Simulation summary

Q: What does PET-OMat-S (machine-learned potential) give for Hf1 O5 W1 in Pm?
A: The lowest zone-centre optic mode frequency (negative when imaginary) is 28.95 cm-1.

Q: What does PET-OMat-S (machine-learned potential) give for Co1 Mn1 Ni3 Pd3 in P-4m2?
A: The lowest zone-centre optic mode frequency (negative when imaginary) is 106.3 cm-1.

Q: What does DFT (r2SCAN) give for Cd3 Y1 in Fm-3m?
A: The lowest zone-centre optic mode frequency (negative when imaginary) is 96.01 cm-1.

Task: estimate the DFT (LDA) result for tetragonal tin monoxide (+1.5% isotropic strain within the (001) plane).
Answer: lowest zone-centre optic mode frequency (negative when imaginary) 117.4 cm-1